Relaxed structures from a DFT study of interstitial Fe in Zn4SeS3 (P-43m)

They can include metastable forms and reference structures, such as a clean host or a free molecule. Learned potentials proposed many of the starting structures, and made any amorphous part.

A periodic cell (FeS18Se6Zn24, charge -3, net moment 3 μB), relaxed in HSE06 with forces of up to 0.11 eV/Å left:
49
Lattice="-5.4591 -5.4591 5.4591 -5.4591 5.4591 5.4591 -5.4591 0 -10.9182" pbc="T T T"
Zn -6.815 1.145 -6.914
S -8.395 2.223 -5.706
Se -5.314 -0.217 -5.635
S -8.197 -2.738 -5.456
Zn -4.061 1.274 -4.196
Zn -9.787 -3.951 -4.09
Zn -6.803 -1.347 -4.139
Zn -9.636 1.24 -4.038
Zn -7.498 3.527 -3.906
S -5.399 -2.677 -2.75
S -8.215 -0.125 -2.763
S -2.707 -0.014 -2.771
S -11.062 2.646 -2.807
S -11.116 -2.665 -2.68
Zn -7.245 1.851 -1.859
Zn -9.052 3.73 -1.95
Zn -9.518 -1.497 -1.397
Zn -4.094 -1.288 -1.38
Zn -12.348 1.234 -1.448
Zn -6.765 -3.848 -1.288
Zn -14.112 -0.843 -0.491
Se -0.103 -0.006 -0.051
Se -5.593 0.117 -0.145
Se -10.649 0.133 -0.026
S -8.158 -2.649 0.116
S -8.096 2.813 0.12
Fe -12.789 0.557 1.05
Zn -6.806 -1.267 1.393
Zn -4.226 1.367 1.395
Zn -9.353 1.476 1.444
Zn -6.728 4.021 1.493
S -10.785 -2.754 2.54
S -2.796 -0.105 2.606
S -5.489 -2.741 2.684
S -8.154 0.01 2.788
S -5.375 2.76 2.812
S -13.907 0.59 3.051
Zn -6.922 -4.049 4.021
Zn -9.557 -1.442 3.965
Zn -4.077 -1.431 4.018
Zn -6.779 1.44 4.024
S -8.299 -2.786 5.422
Se -5.581 -0.151 5.436
Se -10.924 -0.016 5.403
S -8.244 2.707 5.368
Zn -7.057 -1.439 6.841
Zn -9.547 1.398 6.795
Zn -6.91 3.986 6.77
S -8.314 -0.022 8.124

A periodic cell (FeS18Se6Zn24, charge -1, net moment 1 μB), relaxed in HSE06 with forces of up to 0.16 eV/Å left:
49
Lattice="-5.4591 -5.4591 5.4591 -5.4591 5.4591 5.4591 -5.4591 0 -10.9182" pbc="T T T"
Zn -6.909 1.35 -6.933
S -8.236 -2.766 -5.634
S -8.249 2.668 -5.553
Se -5.469 -0.013 -5.523
Se -10.791 -5.343 -5.349
Zn -6.932 -1.424 -4.241
Zn -4.078 1.346 -4.08
Zn -9.568 1.385 -4.12
Zn -8.803 -3.429 -3.397
S -11.032 -2.749 -2.777
S -10.995 2.662 -2.787
S -5.464 2.692 -2.763
S -2.701 0.017 -2.745
S -8.223 0.08 -2.729
Fe -7.282 -2.018 -1.923
Zn -12.392 1.321 -1.492
Zn -9.66 -1.415 -1.439
Zn -3.979 -1.384 -1.4
Zn -6.878 1.427 -1.408
Zn -9.605 3.921 -1.415
Se -10.995 -0.01 -0.003
Se -5.489 -0.025 -0.03
S -8.217 2.697 0.017
S -8.225 -2.688 0.091
Zn -12.354 -1.528 1.317
Zn -6.887 -1.388 1.439
Zn -9.555 1.353 1.382
Zn -4.081 1.394 1.367
Zn -6.886 4.035 1.397
S -13.757 -0.27 2.638
S -5.497 -2.759 2.697
S -8.216 0.007 2.747
S -2.762 -0.036 2.655
S -5.485 2.702 2.708
S -10.788 2.761 2.75
Zn -9.548 -1.428 4.026
Zn -4.102 -1.417 3.975
Zn -12.458 1.12 3.951
Zn -6.786 -4.148 4.105
Zn -6.88 1.401 4.06
Zn -4.177 4.102 4.089
S -8.223 -2.775 5.391
Se -10.958 -0.04 5.428
Se -5.492 -0.047 5.418
S -8.179 2.722 5.474
Zn -6.926 -1.44 6.797
Zn -9.563 1.399 6.813
Zn -6.792 4.115 6.763
S -8.272 -0.059 8.115

A periodic cell (FeS18Se6Zn24, charge -1, net moment 3 μB), relaxed in HSE06:
49
Lattice="-5.4591 -5.4591 5.4591 -5.4591 5.4591 5.4591 -5.4591 0 -10.9182" pbc="T T T"
Zn -6.923 1.323 -6.921
S -8.254 -2.804 -5.675
S -8.249 2.662 -5.561
Se -5.485 -0.039 -5.502
Se -10.799 -5.358 -5.354
Zn -6.961 -1.516 -4.27
Zn -9.569 1.409 -4.117
Zn -12.242 4.115 -4.13
Zn -4.094 1.311 -4.041
Zn -8.794 -3.381 -3.362
S -11.096 -2.785 -2.807
S -10.994 2.651 -2.771
S -2.676 0.02 -2.729
S -8.19 0.13 -2.714
Fe -7.282 -1.909 -1.862
Zn -9.712 -1.487 -1.49
Zn -12.391 1.294 -1.504
Zn -3.926 -1.382 -1.377
Zn -6.862 1.493 -1.404
Zn -9.601 3.91 -1.403
Se -10.98 -0.03 -0.023
Se -5.504 -0.043 -0.047
S -8.202 2.71 0.035
S -8.244 -2.682 0.166
Zn -12.354 -1.536 1.307
Zn -9.524 1.33 1.363
Zn -4.097 1.393 1.36
Zn -6.867 4.062 1.389
Zn -6.875 -1.392 1.482
S -13.771 -0.311 2.625
S -2.78 -0.035 2.647
S -5.484 -2.766 2.702
S -10.905 -2.749 2.69
S -5.486 2.712 2.705
S -10.702 2.78 2.73
S -8.199 0.015 2.758
Zn -12.513 1.153 3.876
Zn -9.553 -1.403 4.026
Zn -4.097 -1.417 3.97
Zn -6.778 -4.132 4.119
Zn -6.861 1.404 4.069
Zn -4.172 4.102 4.086
S -8.247 -2.773 5.381
Se -5.478 -0.052 5.432
Se -10.987 0.008 5.384
S -8.15 2.719 5.491
Zn -6.952 -1.44 6.784
Zn -9.569 1.398 6.796
S -8.286 -0.061 8.098

A periodic cell (FeS18Se6Zn24, charge +3, net moment 5 μB), relaxed in DD-RSH-CAM with forces of up to 0.15 eV/Å left:
49
Lattice="-5.4591 -5.4591 5.4591 -5.4591 5.4591 5.4591 -5.4591 0 -10.9182" pbc="T T T"
Zn -6.936 1.397 -6.849
Se -5.44 0.072 -5.484
S -8.242 2.722 -5.459
S -8.169 -2.761 -5.365
Se -10.937 -0.03 -5.406
Zn -9.554 1.398 -4.074
Zn -9.812 -4.047 -4.036
Zn -6.88 -1.141 -4.033
S -5.553 -2.765 -2.746
S -11.013 -2.676 -2.667
S -2.737 -0.007 -2.724
S -8.245 0.069 -2.661
S -5.46 2.722 -2.675
S -10.92 2.754 -2.75
Zn -12.346 1.392 -1.585
Zn -9.44 -1.501 -1.489
Zn -6.833 1.399 -1.349
Zn -9.638 3.932 -1.263
Zn -3.912 -1.267 -1.226
Zn -6.889 -4.045 -1.11
Se -10.926 0.007 0.023
Se -5.493 -0.025 0.037
Se -0.063 -0.028 -0.027
S -8.15 2.758 0.018
S -8.265 -2.676 0.087
Zn -12.337 -1.602 1.419
Zn -1.442 -1.398 1.393
Fe -12.314 1.37 1.398
Zn -9.318 1.399 1.442
Zn -4.09 1.408 1.412
Zn -9.538 -4.064 1.473
Zn -6.858 -1.399 1.46
Zn -6.83 4.062 1.468
S -5.481 -2.762 2.748
S -2.739 -0.005 2.722
S -13.642 0.072 2.722
S -8.171 -0.017 2.795
S -5.47 2.709 2.76
Zn -4.223 -1.263 3.919
Zn -6.903 -4.041 4.079
Zn -9.516 -1.405 4.095
Zn -6.833 1.396 4.1
Zn -4.1 4.056 4.059
S -8.223 -2.749 5.476
Se -10.903 -0.039 5.504
S -8.194 2.688 5.483
Zn -6.939 -1.397 6.842
Zn -9.547 1.407 6.871
S -8.245 -0.015 8.186

A periodic cell (FeS18Se6Zn24, charge +2, net moment 4 μB), relaxed in DD-RSH-CAM:
49
Lattice="-5.4591 -5.4591 5.4591 -5.4591 5.4591 5.4591 -5.4591 0 -10.9182" pbc="T T T"
S -8.166 -0.023 -8.207
Fe -6.815 -1.398 -6.859
Zn -6.817 1.537 -6.867
S -8.17 -2.761 -5.491
S -8.169 2.751 -5.457
Se -10.926 0.014 -5.448
Se -5.388 0.023 -5.442
Zn -9.396 1.304 -4.141
Zn -9.553 -4.155 -3.984
Zn -6.809 -1.418 -3.933
S -10.871 -2.705 -2.764
S -10.896 2.695 -2.754
S -8.16 -0.01 -2.712
S -2.701 -0.042 -2.75
S -5.431 2.701 -2.729
Zn -9.472 -1.426 -1.393
Zn -4.036 -1.417 -1.424
Zn -12.295 1.168 -1.429
Zn -6.797 1.37 -1.389
Zn -9.333 4.037 -1.395
Se -16.318 0.009 -0.054
S -8.152 -2.761 -0.027
Se -10.855 -0.047 0.01
Se -5.42 -0.048 -0.006
S -8.129 2.683 0.007
Zn -4.123 1.48 1.288
Zn -12.254 -1.427 1.401
Zn -6.853 -1.411 1.372
Zn -9.471 1.376 1.395
Zn -6.817 4.044 1.389
Zn -9.388 -3.985 1.485
S -5.472 -2.784 2.671
S -13.582 -0.011 2.707
S -8.167 -0.034 2.704
S -10.87 2.683 2.727
S -5.444 2.698 2.727
Zn -6.853 -4.09 4.023
Zn -9.49 -1.406 4.04
Zn -4.235 -1.426 4.027
Zn -6.856 1.365 4.012
Zn -4.047 4.024 4.022
Zn -12.263 1.376 4.069
S -8.154 -2.757 5.42
Se -10.892 -0.039 5.44
S -8.193 2.673 5.409
Zn -6.84 4.031 6.649
Zn -6.854 -1.436 6.817
Zn -9.511 1.363 6.821
S -8.192 -0.062 8.134

A periodic cell (FeS18Se6Zn24, net moment 2 μB), relaxed in DD-RSH-CAM with forces of up to 0.12 eV/Å left:
49
Lattice="-5.4591 -5.4591 5.4591 -5.4591 5.4591 5.4591 -5.4591 0 -10.9182" pbc="T T T"
Zn -6.828 -1.365 -9.531
Zn -6.868 1.335 -6.845
S -8.181 -2.746 -5.672
Se -10.899 -0.021 -5.452
S -8.198 2.705 -5.513
Se -10.865 -5.4 -5.414
Se -5.511 -0.06 -5.405
Zn -9.52 1.435 -4.089
Zn -4.066 1.327 -4.045
Zn -9.528 -3.942 -3.948
Zn -6.98 -1.392 -3.928
S -10.915 2.729 -2.763
S -11.004 -2.703 -2.69
S -2.677 0.008 -2.718
S -8.231 0.092 -2.682
Zn -9.465 -1.461 -1.468
Zn -12.313 1.346 -1.549
Zn -6.971 -3.945 -1.391
Zn -14.987 -1.365 -1.388
Zn -3.967 -1.363 -1.35
Zn -6.826 1.438 -1.392
Zn -9.579 3.982 -1.324
Se -10.933 0.008 0.013
Se -5.462 -0.014 -0.01
S -8.137 2.734 0.015
S -8.249 -2.706 0.071
Zn -12.305 -1.537 1.381
Zn -6.839 -1.414 1.407
Zn -9.381 1.355 1.392
Zn -4.073 1.416 1.382
Zn -6.817 4.089 1.396
Fe -12.479 1.566 1.557
S -10.87 -2.758 2.729
S -5.453 -2.752 2.698
S -13.656 -0.201 2.738
S -2.733 0.015 2.685
S -10.708 2.716 2.739
S -5.448 2.745 2.735
S -8.129 -0.027 2.755
Zn -4.093 -1.364 3.976
Zn -6.822 -4.056 4.076
Zn -9.535 -1.368 4.053
Zn -6.826 1.405 4.071
S -8.212 -2.736 5.423
Se -10.965 0.049 5.398
S -8.138 2.727 5.482
Zn -6.893 -1.421 6.812
Zn -9.53 1.391 6.809
S -8.22 -0.036 8.121

A periodic cell (FeS18Se6Zn24, charge -1, net moment 3 μB), relaxed in DD-RSH-CAM:
49
Lattice="-5.4591 -5.4591 5.4591 -5.4591 5.4591 5.4591 -5.4591 0 -10.9182" pbc="T T T"
Zn -6.941 1.305 -6.927
S -8.247 -2.818 -5.682
S -8.247 2.663 -5.571
Se -5.49 -0.034 -5.496
Se -10.784 -5.349 -5.342
Zn -6.946 -1.534 -4.264
Zn -9.573 1.426 -4.12
Zn -12.232 4.124 -4.123
Zn -4.094 1.296 -4.02
Zn -8.837 -3.404 -3.395
S -11.124 -2.805 -2.822
S -11 2.654 -2.764
S -2.662 0.014 -2.707
S -8.19 0.173 -2.722
Fe -7.278 -1.854 -1.833
Zn -9.726 -1.508 -1.506
Zn -12.392 1.279 -1.518
Zn -3.922 -1.394 -1.377
Zn -6.859 1.52 -1.402
Zn -9.6 3.917 -1.405
Se -5.517 -0.054 -0.056
Se -10.972 -0.034 -0.038
S -8.203 2.723 0.042
S -8.248 -2.703 0.187
Zn -12.353 -1.534 1.301
Zn -9.503 1.312 1.351
Zn -4.106 1.39 1.358
Zn -6.862 4.069 1.39
Zn -6.877 -1.396 1.495
S -13.762 -0.304 2.628
S -2.8 -0.048 2.636
S -5.483 -2.769 2.702
S -10.898 -2.738 2.686
S -5.486 2.721 2.707
S -10.694 2.752 2.723
S -8.185 0.02 2.77
Zn -12.503 1.18 3.882
Zn -9.553 -1.394 4.024
Zn -4.099 -1.425 3.978
Zn -6.769 -4.127 4.133
Zn -6.849 1.409 4.078
Zn -4.167 4.108 4.089
S -8.264 -2.779 5.372
Se -5.477 -0.058 5.435
Se -10.983 0.014 5.385
S -8.137 2.728 5.498
Zn -6.963 -1.447 6.771
Zn -9.565 1.404 6.794
S -8.294 -0.07 8.084

A periodic cell (FeS18Se6Zn24, charge -2, net moment 2 μB), relaxed in DD-RSH-CAM:
49
Lattice="-5.4591 -5.4591 5.4591 -5.4591 5.4591 5.4591 -5.4591 0 -10.9182" pbc="T T T"
Zn -6.909 1.307 -6.936
S -8.283 -2.843 -5.753
S -8.246 2.639 -5.587
Se -5.474 -0.037 -5.504
Se -10.783 -5.344 -5.349
Zn -6.991 -1.522 -4.291
Zn -4.058 1.334 -4.06
Zn -9.534 1.417 -4.079
Zn -12.219 4.132 -4.107
Zn -8.811 -3.395 -3.409
S -11.133 -2.786 -2.83
S -11.015 2.642 -2.769
S -5.435 2.7 -2.758
S -2.655 0.047 -2.713
S -8.217 0.206 -2.64
Fe -7.264 -2.006 -1.929
Zn -9.676 -1.498 -1.518
Zn -12.404 1.256 -1.532
Zn -3.889 -1.36 -1.353
Zn -6.862 1.522 -1.37
Zn -9.605 3.875 -1.389
Se -10.982 -0.035 -0.032
Se -5.488 -0.022 -0.033
S -8.199 2.725 0.081
S -8.293 -2.578 0.224
Zn -12.331 -1.577 1.287
Zn -9.544 1.334 1.387
Zn -4.092 1.409 1.359
Zn -6.864 4.069 1.422
Zn -6.888 -1.341 1.492
S -13.825 -0.417 2.554
S -2.785 -0.033 2.636
S -5.502 -2.752 2.681
S -5.478 2.713 2.725
S -8.188 0.051 2.8
S -10.62 2.798 2.778
Zn -12.582 1.066 3.848
Zn -4.104 -1.42 3.95
Zn -9.556 -1.393 4.013
Zn -6.756 -4.114 4.121
Zn -6.848 1.422 4.11
Zn -4.156 4.104 4.096
S -8.251 -2.773 5.36
Se -5.457 -0.051 5.444
Se -11.002 -0.012 5.387
S -8.13 2.734 5.531
Zn -6.962 -1.443 6.763
Zn -9.594 1.408 6.778
S -8.313 -0.076 8.063

A periodic cell (FeS18Se6Zn24, charge -4, net moment 2 μB), relaxed in DD-RSH-CAM with forces of up to 0.10 eV/Å left:
49
Lattice="-5.4591 -5.4591 5.4591 -5.4591 5.4591 5.4591 -5.4591 0 -10.9182" pbc="T T T"
Zn -6.814 1.171 -6.918
Se -5.321 -0.233 -5.652
S -8.375 2.237 -5.674
S -8.251 -2.648 -5.43
Zn -9.786 -3.941 -4.161
Zn -4.034 1.244 -4.232
Zn -6.821 -1.343 -4.137
Zn -9.565 1.313 -3.928
Zn -7.39 3.564 -3.859
S -2.686 -0.024 -2.787
S -11.152 -2.648 -2.713
S -8.202 -0.16 -2.709
S -11.132 2.603 -2.727
S -8.56 -4.81 -2.406
Zn -9.085 3.789 -1.928
Zn -7.292 1.848 -1.804
Zn -6.797 -3.875 -1.369
Zn -9.535 -1.554 -1.383
Zn -4.118 -1.262 -1.411
Zn -12.458 1.116 -1.421
Zn -14.083 -0.837 -0.52
Se -5.608 0.14 -0.152
Se -0.123 -0.058 -0.059
Se -10.571 0.074 0.038
S -8.119 -2.677 0.126
S -8.093 2.85 0.175
Fe -12.766 0.56 1
Zn -6.798 -1.263 1.401
Zn -4.203 1.375 1.38
Zn -9.299 1.438 1.467
Zn -6.675 4.02 1.512
S -10.769 -2.853 2.57
S -2.798 -0.088 2.6
S -5.47 -2.726 2.686
S -10.854 2.771 2.684
S -8.101 -0.002 2.847
S -5.317 2.77 2.833
Zn -9.559 -1.471 3.931
Zn -6.896 -4.064 4.007
Zn -4.085 -1.368 4.047
Zn -6.738 1.467 4.056
Se -10.959 -0.036 5.326
S -8.261 2.738 5.329
S -8.286 -2.8 5.387
Se -5.542 -0.076 5.489
Zn -9.593 1.415 6.702
Zn -7.071 -1.408 6.79
Zn -6.92 3.954 6.801
S -8.428 -0.048 7.989

A periodic cell (FeS18Se6Zn24, charge -3, net moment 1 μB), relaxed in DD-RSH-CAM with forces of up to 0.12 eV/Å left:
49
Lattice="-5.4591 -5.4591 5.4591 -5.4591 5.4591 5.4591 -5.4591 0 -10.9182" pbc="T T T"
Zn -6.817 1.185 -6.912
Se -5.332 -0.238 -5.657
S -8.23 2.395 -5.581
S -8.248 -2.695 -5.47
Zn -4.026 1.205 -4.232
Zn -9.843 -3.835 -4.134
Zn -6.822 -1.365 -4.145
Zn -9.534 1.362 -3.961
Zn -7.217 3.525 -3.69
S -5.448 -2.707 -2.755
S -2.68 -0.05 -2.774
S -5.227 2.528 -2.796
S -11.07 2.674 -2.772
S -11.187 -2.611 -2.701
S -8.215 -0.155 -2.747
S -8.597 -4.865 -2.499
Zn -9.021 3.732 -1.909
Zn -7.216 1.749 -1.692
Zn -6.855 -3.936 -1.38
Zn -9.524 -1.559 -1.433
Zn -4.131 -1.286 -1.418
Zn -12.369 1.245 -1.447
Zn -14.236 -0.882 -0.711
Se -5.6 0.122 -0.128
Se -10.701 0.018 -0.033
Se -0.092 -0.007 -0.046
S -8.162 -2.692 0.091
S -8.147 2.786 0.222
Fe -12.81 0.493 0.987
Zn -6.841 -1.281 1.383
Zn -4.201 1.395 1.389
Zn -9.435 1.391 1.463
Zn -6.7 3.978 1.521
S -2.797 -0.064 2.615
S -5.492 -2.718 2.674
S -8.142 0.004 2.816
S -5.292 2.793 2.86
Zn -6.907 -4.056 3.993
Zn -9.531 -1.466 3.978
Zn -4.093 -1.384 4.016
Zn -6.761 1.471 4.022
S -8.257 2.739 5.341
S -8.248 -2.787 5.425
Se -10.976 -0.055 5.353
Se -5.496 -0.032 5.456
Zn -9.618 1.426 6.707
Zn -7.033 -1.348 6.769
Zn -6.924 3.993 6.786
S -8.338 0.044 8.029

A periodic cell (FeS18Se6Zn24, charge -3, net moment 3 μB), relaxed in DD-RSH-CAM:
49
Lattice="-5.4591 -5.4591 5.4591 -5.4591 5.4591 5.4591 -5.4591 0 -10.9182" pbc="T T T"
Zn -6.81 1.121 -6.925
Se -5.306 -0.251 -5.657
S -8.386 2.187 -5.69
S -8.221 -2.734 -5.446
Zn -6.819 -1.344 -4.153
Zn -4.054 1.238 -4.216
Zn -9.862 -3.842 -4.084
Zn -9.619 1.271 -3.962
Zn -7.441 3.442 -3.894
S -5.409 -2.672 -2.766
S -2.686 -0.011 -2.776
S -11.111 2.626 -2.765
S -11.19 -2.609 -2.652
S -8.213 -0.154 -2.737
S -8.535 -4.799 -2.405
Zn -9.039 3.716 -1.974
Zn -7.164 1.737 -1.727
Zn -9.531 -1.515 -1.376
Zn -4.1 -1.27 -1.409
Zn -12.414 1.157 -1.445
Zn -6.79 -3.829 -1.31
Zn -14.098 -0.901 -0.558
Se -5.599 0.13 -0.142
Se -0.061 0.001 -0.038
Se -10.591 0.171 -0.021
S -8.158 -2.653 0.139
S -8.074 2.85 0.132
Fe -12.798 0.491 1.091
Zn -6.822 -1.253 1.408
Zn -4.209 1.391 1.394
Zn -9.317 1.499 1.458
Zn -6.685 4.032 1.507
S -10.787 -2.809 2.544
S -2.794 -0.103 2.581
S -5.481 -2.72 2.671
S -8.139 0.027 2.816
S -5.33 2.781 2.836
Zn -9.566 -1.446 3.939
Zn -6.887 -4.056 4.015
Zn -4.068 -1.409 4.018
Zn -6.744 1.452 4.042
S -8.242 2.737 5.336
S -8.298 -2.794 5.387
Se -10.948 -0.011 5.352
Se -5.552 -0.132 5.461
Zn -9.576 1.431 6.727
Zn -7.095 -1.405 6.797
Zn -6.888 3.98 6.762
S -8.395 -0.022 8.047

A periodic cell (FeS18Se6Zn24, charge -1, net moment 1 μB), relaxed in DD-RSH-CAM with forces of up to 0.14 eV/Å left:
49
Lattice="-5.4591 -5.4591 5.4591 -5.4591 5.4591 5.4591 -5.4591 0 -10.9182" pbc="T T T"
Zn -6.911 1.339 -6.933
S -8.258 -2.788 -5.701
S -8.238 2.66 -5.552
Se -5.471 -0.005 -5.517
Se -10.765 -5.339 -5.344
Zn -6.949 -1.453 -4.301
Zn -9.561 1.397 -4.105
Zn -12.234 4.137 -4.134
Zn -4.084 1.335 -4.04
Zn -8.925 -3.538 -3.542
S -11.047 -2.753 -2.789
S -10.986 2.679 -2.783
S -5.474 2.693 -2.751
S -2.683 0.026 -2.72
S -8.274 0.122 -2.656
Fe -7.285 -2.009 -1.948
Zn -12.386 1.311 -1.53
Zn -9.727 -1.409 -1.43
Zn -3.95 -1.397 -1.389
Zn -6.886 1.457 -1.384
Zn -9.602 3.934 -1.403
Se -11.022 0.018 0.003
Se -5.499 -0.044 -0.044
S -8.201 2.728 0.035
S -8.337 -2.611 0.141
Zn -12.347 -1.532 1.313
Zn -6.899 -1.388 1.444
Zn -9.513 1.335 1.365
Zn -4.101 1.392 1.358
Zn -6.875 4.044 1.426
S -13.744 -0.269 2.639
S -2.77 -0.026 2.645
S -5.506 -2.766 2.676
S -5.478 2.702 2.729
S -10.697 2.755 2.723
S -8.192 0.015 2.763
Zn -4.12 -1.41 3.944
Zn -9.538 -1.428 4.01
Zn -12.43 1.098 4
Zn -6.762 -4.138 4.116
Zn -6.868 1.404 4.083
Zn -4.151 4.101 4.093
S -8.23 -2.793 5.376
Se -5.476 -0.053 5.427
Se -10.923 -0.06 5.456
S -8.145 2.734 5.5
Zn -6.935 -1.454 6.768
Zn -9.541 1.406 6.815
S -8.262 -0.079 8.098

A periodic cell (FeS18Se6Zn24, charge -1, net moment 3 μB), relaxed in DD-RSH-CAM:
49
Lattice="-5.4591 -5.4591 5.4591 -5.4591 5.4591 5.4591 -5.4591 0 -10.9182" pbc="T T T"
Zn -6.914 1.313 -6.917
S -8.276 -2.813 -5.711
S -8.25 2.662 -5.572
Se -5.505 -0.062 -5.482
Se -10.772 -5.336 -5.336
Zn -6.971 -1.578 -4.262
Zn -9.568 1.415 -4.119
Zn -12.223 4.131 -4.125
Zn -4.104 1.293 -4.036
Zn -8.818 -3.42 -3.404
S -11.083 -2.779 -2.792
S -10.997 2.651 -2.769
S -2.662 0.037 -2.72
S -8.222 0.137 -2.695
Fe -7.261 -1.877 -1.843
Zn -9.73 -1.462 -1.461
Zn -12.401 1.286 -1.524
Zn -3.899 -1.376 -1.37
Zn -6.873 1.505 -1.406
Zn -9.611 3.898 -1.379
Se -5.516 -0.051 -0.06
Se -11.006 -0.012 -0.002
S -8.192 2.718 0.052
S -8.28 -2.682 0.159
Zn -12.359 -1.548 1.312
Zn -9.505 1.321 1.367
Zn -4.108 1.395 1.353
Zn -6.857 4.08 1.392
Zn -6.892 -1.4 1.473
S -13.782 -0.331 2.633
S -2.777 -0.024 2.635
S -5.487 -2.767 2.685
S -10.901 -2.75 2.693
S -5.484 2.717 2.705
S -10.662 2.768 2.738
S -8.189 0.01 2.767
Zn -12.502 1.169 3.835
Zn -4.104 -1.403 3.946
Zn -9.555 -1.397 4.032
Zn -6.757 -4.122 4.129
Zn -6.854 1.407 4.073
Zn -4.17 4.112 4.089
S -8.248 -2.779 5.378
Se -5.472 -0.055 5.431
Se -10.992 0.02 5.373
S -8.131 2.725 5.503
Zn -6.943 -1.452 6.777
Zn -9.565 1.399 6.784
S -8.289 -0.074 8.082

A periodic cell (FeS18Se6Zn24, charge +1, net moment 3 μB), relaxed in HSE06:
49
Lattice="-5.4591 -5.4591 5.4591 -5.4591 5.4591 5.4591 -5.4591 0 -10.9182" pbc="T T T"
Zn -6.874 1.402 -6.86
S -8.221 -2.697 -5.481
Se -10.913 -0.001 -5.454
Se -5.45 0.014 -5.476
S -8.2 2.73 -5.465
Zn -9.627 -4.06 -4.065
Zn -6.859 -1.296 -4.056
Zn -9.528 1.408 -4.07
S -10.946 -2.716 -2.731
S -5.436 -2.701 -2.696
S -8.2 0.021 -2.721
S -2.72 0.011 -2.739
S -10.924 2.734 -2.739
S -5.45 2.723 -2.716
Zn -9.452 -1.475 -1.47
Zn -12.324 1.392 -1.465
Zn -6.848 1.402 -1.39
Zn -6.856 -4.064 -1.294
Zn -3.992 -1.344 -1.346
Zn -9.561 3.993 -1.348
S -8.189 -2.72 0.026
Se -10.871 -0.052 -0.045
Se -5.458 0.008 0
S -8.17 2.729 0.013
Zn -9.522 -4.063 1.411
Zn -12.314 -1.472 1.401
Zn -6.844 -1.386 1.407
Zn -1.408 -1.398 1.393
Fe -12.308 1.393 1.388
Zn -9.449 1.389 1.408
Zn -4.054 1.408 1.39
Zn -6.844 4.063 1.417
S -5.46 -2.741 2.714
S -8.176 -0.004 2.74
S -2.718 0.009 2.719
S -5.455 2.719 2.724
S -13.68 -0.024 2.755
Zn -4.111 -1.345 3.989
Zn -4.064 4.051 4.045
Zn -6.851 -4.056 4.055
Zn -9.506 -1.402 4.06
Zn -6.843 1.4 4.062
S -8.186 -2.737 5.447
Se -5.465 5.44 5.443
Se -10.9 -0.016 5.468
S -8.18 2.716 5.46
Zn -6.877 -1.392 6.834
Zn -9.513 1.398 6.855
S -8.193 -0.01 8.184

A periodic cell (FeS18Se6Zn24, charge +1, net moment 3 μB), relaxed in HSE06 with forces of up to 0.12 eV/Å left:
49
Lattice="-5.4591 -5.4591 5.4591 -5.4591 5.4591 5.4591 -5.4591 0 -10.9182" pbc="T T T"
Fe -6.97 -1.514 -6.969
Zn -6.861 1.486 -6.862
Se -5.468 -0.009 -5.465
S -8.214 -2.749 -5.385
S -8.182 2.76 -5.448
Zn -9.446 1.337 -4.12
Zn -9.576 -4.122 -3.988
Zn -6.85 -1.415 -3.963
S -10.839 2.71 -2.754
S -10.909 -2.702 -2.727
S -8.179 0.009 -2.705
S -2.735 0.002 -2.734
S -5.458 2.73 -2.726
Zn -6.838 -4.055 -1.377
Zn -9.507 -1.394 -1.383
Zn -4.052 -1.388 -1.397
Zn -12.307 1.296 -1.394
Zn -6.841 1.407 -1.386
Zn -9.421 4.048 -1.389
S -8.192 -2.736 -0.002
Se -10.892 0 0.022
Se -5.467 -0.014 0
S -8.159 2.725 0.023
Zn -4.134 1.469 1.331
Zn -9.489 -4.025 1.433
Zn -12.296 -1.39 1.415
Zn -6.876 -1.395 1.398
Zn -9.5 1.411 1.412
Zn -6.848 4.079 1.409
S -5.474 -2.741 2.713
S -13.622 0.009 2.741
S -8.185 0.002 2.728
S -2.755 0.072 2.705
S -5.462 2.744 2.741
S -10.894 2.72 2.752
Zn -6.882 -4.048 4.049
Zn -6.867 1.407 4.04
Zn -9.516 -1.385 4.053
Zn -4.169 -1.399 4.054
Se -5.456 -5.44 5.437
S -8.196 2.72 5.449
S -8.188 -2.716 5.453
Se -10.907 -0.005 5.463
Se -5.48 0.013 5.462
Zn -6.857 4.062 6.754
Zn -6.866 -1.401 6.856
Zn -9.522 1.398 6.853
S -8.195 -0.006 8.181
Zn -9.519 -1.396 9.516

A periodic cell (FeS18Se6Zn24, charge +1, net moment 3 μB), relaxed in DD-RSH-CAM with forces of up to 0.15 eV/Å left:
49
Lattice="-5.4591 -5.4591 5.4591 -5.4591 5.4591 5.4591 -5.4591 0 -10.9182" pbc="T T T"
Zn -6.874 1.401 -6.865
S -8.23 -2.689 -5.489
Se -10.915 -0.001 -5.453
Se -5.451 0.019 -5.476
S -8.197 2.727 -5.466
Zn -9.632 -4.062 -4.068
Zn -6.86 -1.29 -4.056
Zn -9.528 1.407 -4.072
S -10.946 -2.715 -2.729
S -5.429 -2.691 -2.686
S -8.202 0.028 -2.718
S -2.715 0.009 -2.739
S -10.923 2.732 -2.739
S -5.449 2.721 -2.719
Zn -9.462 -1.462 -1.461
Zn -12.332 1.394 -1.472
Zn -6.845 1.402 -1.39
Zn -6.852 -4.065 -1.29
Zn -3.991 -1.342 -1.343
Zn -9.562 3.993 -1.346
S -8.193 -2.719 0.024
Se -10.875 -0.046 -0.04
Se -5.459 0.008 0.003
S -8.17 2.728 0.013
Zn -9.518 -4.064 1.411
Zn -12.32 -1.475 1.407
Zn -6.844 -1.39 1.404
Zn -1.405 -1.4 1.393
Fe -12.301 1.39 1.383
Zn -9.442 1.393 1.416
Zn -4.054 1.409 1.389
Zn -6.843 4.06 1.416
S -5.458 -2.741 2.711
S -8.173 -0.008 2.743
S -2.718 0.009 2.713
S -5.456 2.718 2.725
S -13.69 -0.026 2.766
Zn -4.112 -1.342 3.988
Zn -4.062 4.046 4.045
Zn -6.849 -4.055 4.052
Zn -9.504 -1.409 4.058
Zn -6.843 1.4 4.063
S -8.183 -2.74 5.447
Se -5.467 5.435 5.437
Se -10.896 -0.023 5.467
S -8.178 2.716 5.461
Zn -6.875 -1.395 6.834
Zn -9.513 1.397 6.852
S -8.197 -0.015 8.18
